According to HSE, the C-S pair (C<sub>O</sub>–S<sub>O</sub>) in alpha-quartz silica (charge +1, spin 1/2, about C1 symmetry, nucleus: Si with 3 O at 1.58 to 1.60 Å and 1 S at 2.27 Å, 3.61 Å from the atom with the most spin) (remark: the isotropic part lacks core polarization) has a ²⁹Si A-tensor principal component of least magnitude of -67.2 MHz, a ²⁹Si hyperfine parameter A<sub>2</sub> (principal values ordered by magnitude) of -67.5 MHz and a largest-magnitude principal value of the ²⁹Si hyperfine tensor of -84.8 MHz.
At the r²SCAN level, an O atom (bonded to 1 In and 3 Zn at 2.02 to 2.14 Å) in amorphous In-Zn mixed oxide with a molar In-to-Zn ratio of 1:2 (melt-quench model no. 3, without defects) (remark: such values missed their lab check; a learned potential made the glass; the sign means little, as η is near 1) shows a C_Q(¹⁷O) of -3.17 MHz and a quadrupolar asymmetry parameter η<sub>Q</sub> of 0.99.
According to PBEsol on HSE06 geometries, an O vacancy (V<sub>O</sub>) in rutile (titanium dioxide) (charge 0, spin 1, about C1 symmetry, nucleus: Ti with 6 O at 1.98 to 2.05 Å, 7.52 Å from the atom with the most spin) has a net spin within the atom's Voronoi cell of 0.399 electrons.
At the HSE06 on r2SCAN geometries level, an O atom (bonded to 1 In and 2 Ga at 1.84 to 2.15 Å) in amorphous In-Ga mixed oxide with a molar In-to-Ga ratio of 1:5 (melt-quench model no. 8, without defects) (remark: such values missed their lab check; a learned potential made the glass; the sign means little, as η is near 1) shows a C_Q(¹⁷O) of 4.95 MHz.
According to PBEsol ΔSCF on r2SCAN+rVV10 geometries, an N atom (in C9H17N2Zr; bonded to 2 C and Zr) of the adsorbed product of the step O-H* + ZrCp(NMe2)3 → O-Zr(C5H5)(NMe2)2* + HNMe2 on a-HfO<sub>2</sub> (6.7 OH/nm²) (coverage = 0.84/nm2) (remark: its lab check passed, but had no case like this; one small patch, and a learned potential made the glass; the product may have lower forms) has a N 1s binding energy (referenced to the vacuum level of the adsorbate-free surface, calibrated to one measured line) of 402.03 eV.
According to r2SCAN ΔSCF, a Ga atom (neighbours O at 1.83, 1.83, 1.86 and 1.92 Å; nearest metal Zn at 2.90 Å; 2.47 Å from the defect) at interstitial H (charge +1; as a hydroxyl; nearest metals Ga at 2.5 Å, In at 2.6 Å, Ga at 2.6 Å, In at 2.7 Å and In at 2.8 Å) in amorphous phase of In-Ga-Zn-O with 3:2:1 cation stoichiometry (remark: not checked against measurements; a learned potential made the glass; without the cell's charged background, about 0.2 eV higher per unit of positive charge) has a Ga 2p binding energy relative to the average for gallium in the defect-free film of -0.07 eV.
At the PW6B95-D3(BJ)//ωB97X-D3(BJ) level, the gas-phase oxygen transfer Co(CH2CHCH2)(CO)2 + N2O → CoO(CH2CHCH2)(CO)2 + N2 (remark: the same calculation in ωB97M-V missed its lab check on activation energies; a far lower saddle may exist) shows an enthalpy barrier at 298 K with respect to the free reactants on the triplet potential energy surface of 113.3 kJ/mol.
According to r2SCAN+rVV10//rev-vdW-DF2, the elementary step AlH(CH<sub>3</sub>)<sub>2</sub>* ⟶ AlH(CH<sub>3</sub>)* + CH<sub>3</sub>* on Al<sub>3</sub>Ta(110) (Al termination) precovered with 3.6 N(CH<sub>3</sub>)<sub>2</sub>/nm² (A = 1.4 nm²) (remark: the same calculation in rev-vdW-DF2 missed its lab check on clean surfaces' barriers; the layer rearranges into a higher form than its reference, and a lower one may exist; only an estimate, as no saddle converged) has a barrier height from the adsorbed reactant to the transition state of 0.25 eV and a coverage-induced shift of the transition-state energy from its clean-surface value, both relative to the gas phase of 0.32 eV.
According to DD-PBE0 on HSE06 geometries, the Al-N pair (Al<sub>Mg</sub>–N<sub>O</sub>) in magnesium oxide (MgO) (charge +1, spin 1/2, about C2v symmetry, nucleus: Mg with 5 O at 2.10 to 2.11 Å and 1 N at 2.24 Å, 2.24 Å from the atom with the most spin) (remark: the isotropic part lacks core polarization) has a ²⁵Mg Fermi contact term a<sub>iso</sub> of 2.27 MHz and a ²⁵Mg axial hyperfine parameter b (A∥ = a + 2b) of -0.17 MHz.
According to r²SCAN, an O atom (bonded to 4 In at 2.10 to 2.48 Å) in amorphous form of In<sub>2</sub>O<sub>3</sub> (melt-quench model no. 5, without defects) (remark: such values missed their lab check; a learned potential made the glass) has a C_Q(¹⁷O) of -2.98 MHz and a quadrupolar asymmetry parameter η<sub>Q</sub> of 0.29.
According to rev-vdW-DF2, bond scission in SiHBr<sub>3</sub>* yielding SiHBr<sub>2</sub>* + Br* on Si-terminated HfSi(210) (axes chosen so that b < c < a) (remark: the barrier may be too low, as DFT didn't follow the whole path; it probably has a faster way to split) has a d(Si–Br) at the transition state for the bond being cleaved of 2.93 Å, a ν<sub>imag</sub> of the transition state (magnitude, slab frozen) of 22 cm^-1, a net Bader charge of the adsorbate at the transition state of -1.13 e and a ZPE correction to the forward barrier of 0.02 eV.
At the r2SCAN on HSE06 geometries level, the Be-Li pair (Be<sub>Ga</sub>–Li<sub>Ga</sub>) in monoclinic gallium(III) oxide (charge 0, spin 1/2, on the Ga site with 4 O at a mean 1.84 Å and the Ga site with 4 O at a mean 1.84 Å, about C1 symmetry, nucleus: O with 1 Be at 1.65 Å and 2 Ga at 1.86 to 2.06 Å, 2.32 Å from the atom with the most spin) (remark: in a test radical the isotropic part was over 25% off the all-electron value) shows an a<sub>iso</sub>(¹⁷O) of -77.4 MHz and an axial component of the ¹⁷O hyperfine tensor, (A∥ − A<sub>iso</sub>)/2 of -55.5 MHz.
At the PBEsol on HSE06 geometries level, O on P's site next to Si on In's site in zinc-blende InP in F-43m (charge +1, spin 1/2, about Cs symmetry, nucleus: In with 4 P at 2.55 to 2.58 Å, 4.17 Å from the atom with the most spin, mean of 2 alike) (remark: this charge is never the stable one; the isotropic part lacks core polarization) shows an isotropic hyperfine coupling constant a<sub>iso</sub> for ¹¹⁵In of 50.2 MHz and an axial hyperfine parameter b for indium-115 (with A∥ = a + 2b) of 3.24 MHz.
At the LC-ωPBE-D3(BJ)/SMD//B3LYP-D4 level, wet-etch cleavage of the B–N linkage in B(NH<sub>2</sub>)<sub>2</sub>–NHB(NH<sub>2</sub>)<sub>2</sub> by OH⁻ in aqueous solution, a cluster model for boron nitride (3 additional explicit water molecules, 1 M etchant, associative mechanism) (remark: this method missed its lab check) shows a reactant-complex free energy at 25 °C, referenced to the free reactants of 36.1 kJ/mol, a relative Gibbs energy of TS1 (B-O formation, 25 °C, separated reactants taken as zero) of 104.3 kJ/mol, a free energy of intermediate 1 (adduct) at 25 °C with respect to the separated reactants of 59.8 kJ/mol, a G(TS2) − G(separated reactants) for H transfer at 25 °C of 72.1 kJ/mol, a free energy of intermediate 2 (an adduct) with respect to the isolated reactants at 25 °C of 67.5 kJ/mol and a Gibbs free energy of TS3 (B-N bond cleavage) relative to the separated reactants at 25 °C of 80.4 kJ/mol.
According to GGA-PBEsol, In hopping between interstitial positions in cubic yttria (path: the lowest for long-range travel, charge +1) (remark: not checked against measurements) has a minimum eigenvalue of ΔP<sub>ij</sub> = P<sub>ij</sub>(saddle) − ⟨P<sub>ij</sub>(ground state)⟩, averaged over orientations, P being the elastic dipole tensor (positive for expansion) of 0.0 eV, a second-largest eigenvalue of the migration dipole tensor P<sub>sad</sub> − ⟨P<sub>gs</sub>⟩, ground state averaged over its orientations, positive sign for dilation of 4.9 eV and a largest principal value of the saddle-point elastic dipole tensor relative to the orientationally averaged ground-state dipole tensor (positive for lattice expansion) of 7.2 eV.
According to r²SCAN, vacancy-mediated Pd diffusion in molybdenum phosphide (MoP) in No. 187 (substituting for P, as a complex with a vacant P site) has a Bader charge on Pd at the saddle point of -0.66 e, a Pd magnetic moment at the saddle point of 0 Bohr magnetons, a relaxation volume at the saddle point of 2.7 Å3, a shortest Pd–Mo separation in the transition-state geometry of 2.55 Å and a shortest Pd–P separation in the transition-state geometry of 3.13 Å.